Formula & System & Functional & Remark & Result \\
\hline
Ge dangling bond (backed by two Si and one Ge) with added OH near the interface of SiO2 on relaxed Si0.25Ge0.75(001) & at a depth of 1.4 Å in the Si0.25Ge0.75 from interface 1 & HSE & one site in one model; the site was built around H, so may be tight; a lower structure may be missing; its depth differs with its charge; not checked against measurements & passivation energy relative to molecular O2 and H2, EF at Si0.25Ge0.75 mid-gap, negative when exothermic -3.09 eV; passivation reaction energy (negative if exothermic) from H2O, releasing 1/2 H2, Fermi level at mid-gap of Si0.25Ge0.75 -0.48 eV \\
a Ga dangling bond (backed by three As) with added OH near the interface of Al2O3 on In0.5Ga0.5As(110) & 1.1 Å into the In0.5Ga0.5As from interface 1, the upper (110) face of In0.5Ga0.5As against Al2O3 & HSE & one site in one model; the site was built around H, so may be tight; a lower structure may be missing; the passivant also bonds to other atoms; not checked against measurements & passivation energy relative to molecular O2 and H2, EF at In0.5Ga0.5As mid-gap, negative when exothermic -3.42 eV; passivation reaction energy (negative if exothermic) from H2O, releasing 1/2 H2, Fermi level at mid-gap of In0.5Ga0.5As -0.81 eV \\